{"formula": "orthorhombic Fe4PtPd3", "sg": "Pmma", "case": "point defect v_Fe (q = 0) (site 2 of 2), supercell size: 32 atoms", "xc": "PBEsol", "electronic DOS in a window of about ±0.4 eV centered on the Fermi energy [states/eV per atom]": 0.829, "spin polarisation near the Fermi level [%]": -54.92, "net spin magnetization integrated over the cell [Bohr magnetons]": 49.22, "maximum site-projected spin moment [Bohr magnetons]": 3.079}
{"formula": "tetragonal TiNbMo6", "sg": "P4/mmm", "case": "point defect W_Mo (site 2 of 3), site fraction 1/24", "xc": "PBEsol", "electronic DOS in a window of about ±0.4 eV centered on the Fermi energy [states/eV per atom]": 0.636}
{"formula": "tetragonal BaCaZn", "sg": "P4/mmm", "case": "point defect Sr_Ba, doped with 25% strontium", "xc": "HSE06", "electronic DOS in a window of about ±0.4 eV centered on the Fermi energy [states/eV per atom]": 0.752}
{"formula": "trigonal InBi4Te7", "sg": "P-3m1", "case": "point defect v_Te (q = 0) (site 3 of 4), supercell size: 36 atoms", "xc": "LDA", "electronic DOS in a window of about ±0.4 eV centered on the Fermi energy [states/eV per atom]": 0.310}
{"formula": "tetragonal Ba7GaBi2O2", "sg": "I4/mmm", "xc": "PBEsol", "electronic DOS in a window of about ±0.4 eV centered on the Fermi energy [states/eV per atom]": 0.481}
{"formula": "monoclinic WOBr2I2", "sg": "C2/m", "case": "point defect Se_Br, site fraction 1/10", "xc": "N12", "electronic DOS in a window of about ±0.4 eV centered on the Fermi energy [states/eV per atom]": 0.346}
{"formula": "Ti5Si3", "sg": "P63/mcm", "case": "Hf substituting for Ti (8-fold site), 1 in 30", "xc": "PBEsol", "electronic DOS in a window of about ±0.4 eV centered on the Fermi energy [states/eV per atom]": 0.700}
{"formula": "cubic NbNiSn", "sg": "F-43m", "case": "point defect v_Ni (q = 0), supercell size: 24 atoms", "xc": "MS1", "electronic DOS in a window of about ±0.4 eV centered on the Fermi energy [states/eV per atom]": 0.653}
{"formula": "monoclinic Zr2NiGe2", "sg": "C2/m", "xc": "optPBE-vdW", "electronic DOS in a window of about ±0.4 eV centered on the Fermi energy [states/eV per atom]": 0.535}
{"formula": "hexagonal Ti4BiN2S", "sg": "P-6m2", "xc": "HSE06", "electronic DOS in a window of about ±0.4 eV centered on the Fermi energy [states/eV per atom]": 0.379}
{"formula": "C54-titanium disilicide", "case": "point defect Ge_Si, site fraction 1/24", "xc": "r2SCAN+D3(BJ)", "electronic DOS in a window of about ±0.4 eV centered on the Fermi energy [states/eV per atom]": 0.348}
{"formula": "trigonal Ag2Cu", "sg": "P3m1", "xc": "r2SCAN", "electronic DOS in a window of about ±0.4 eV centered on the Fermi energy [states/eV per atom]": 0.262}